Simulation summary

the Tl2MgNiAl10F36 (010) surface [P-1] was studied in r2SCAN, where its surface energy σ equals 0.73 J/m^2. The (111) surface of Ni2NbAl [Fm-3m] (no spin) was studied in r2SCAN, where its surface energy σ equals 2.22 J/m^2. the HgZn3Te4 (110) surface [I-42m] was studied in r²SCAN+rVV10, where its surface energy σ equals 0.39 J/m^2. Within r2SCAN, the BeMoO4 (112) surface [I-4] is found to have a surface energy σ of 0.35 J/m^2. Within r2SCAN, the Ca2Cu3Zn14 (10-14) surface [R-3m] is found to have a surface energy σ of 1.23 J/m^2. the LiMgGeSi2N5 (10-1) surface [P21] was studied in r2SCAN, where its surface energy σ equals 1.43 J/m^2. the MgZnSb4 (010) surface [F222] was studied in r²SCAN+rVV10 (remark: may be polar), where its surface energy σ equals 0.64 J/m^2. Within r2SCAN, the TaP (10-10) surface [P-6m2] is found to have a surface energy σ of 2.72 J/m^2. the SbP (010) surface [Cmc21] was studied in r²SCAN+D4, where its surface energy σ equals 0.22 J/m^2. Within r2SCAN, the W5B4C3 (10-14) surface [R3m] is found to have a surface energy σ of 3.04 J/m^2. Within r²SCAN+rVV10, the InSb3O6 (321) surface [Ia-3] (remark: perhaps lowered by a distortion) is found to have a surface energy σ of 0.16 J/m^2. the ternary skutterudite Ge3Ir2S3 (0001) surface [R-3] was studied in r²SCAN+rVV10, where its surface energy σ equals 1.38 J/m^2. the KNaMg2F6 (211) surface [Fm-3m] was studied in r²SCAN+rVV10, where its surface energy σ equals 0.98 J/m^2. the Na2Cu3Se3 (011) surface [Cmcm] was studied in r²SCAN+rVV10, where its surface energy σ equals 0.37 J/m^2. Within r2SCAN, the LaYSn2O7 (101) surface [Imma] (remark: may be polar) is found to have a surface energy σ of 1.63 J/m^2. the Sn4GeSbI (110) surface [I-4m2] was studied in r2SCAN (remark: perhaps lowered by a distortion), where its surface energy σ equals 0.30 J/m^2. Within r²SCAN+rVV10, the YRu3B2 (11-20) surface [P6/mmm] is found to have a surface energy σ of 2.64 J/m^2. The (001) surface of TiSi39C40 [Cm] was studied in r2SCAN (remark: may be polar), where its surface energy σ equals 3.87 J/m^2. Within r2SCAN, the ScHf4N4 (310) surface [I4/m] is found to have a surface energy σ of 1.67 J/m^2. Within r2SCAN, the BaW6Br3Cl11 (10-11) surface [P31c] (remark: may be polar) is found to have a surface energy σ of 0.22 J/m^2. Within r2SCAN, the (021) surface of Co7ZnB4 [Amm2] is found to have a surface energy σ of 2.66 J/m^2. Within r2SCAN, the Ag2AuGe2Si3P6 (111) surface [Cm] (remark: perhaps lowered by a distortion) is found to have a surface energy σ of 1.00 J/m^2. the Ir2Pt6BeSi3 (331) surface [F-43m] was studied in r2SCAN, where its surface energy σ equals 2.09 J/m^2. Within r2SCAN, the Dy2PbN (20-21) surface [P63/mmc] is found to have a surface energy σ of 1.12 J/m^2. Within r2SCAN, the Co3InSnS2 (0001) surface [R-3m] (no spin) is found to have a surface energy σ of 0.92 J/m^2. Within r2SCAN, the ZrW2N4 (101) surface [Cc] (remark: may be polar) is found to have a surface energy σ of 2.68 J/m^2. Within r²SCAN+rVV10, the (0001) surface of Ag2MgTe2 [P-3m1] is found to have a surface energy σ of 0.49 J/m^2. Within r2SCAN, the Hf3TiNi4Ge4 (10-1) surface [Pm] (no spin) is found to have a surface energy σ of 2.02 J/m^2. the Ni2In-type MnCoSi (10-12) surface [P63/mmc] was studied in r2SCAN (remark: perhaps lowered by a distortion), where its surface energy σ equals 1.42 J/m^2. The (11-23) surface of BeInAsTe [R3m] was studied in r²SCAN+rVV10 (remark: may be polar), where its surface energy σ equals 0.79 J/m^2. the Li5CaLaTe2 (001) surface [P4/nmm] was studied in r2SCAN, where its surface energy σ equals 0.32 J/m^2. Within r2SCAN, the Bi2Si2O7 (210) surface [Fd-3m] (remark: perhaps lowered by a distortion) is found to have a surface energy σ of 0.05 J/m^2.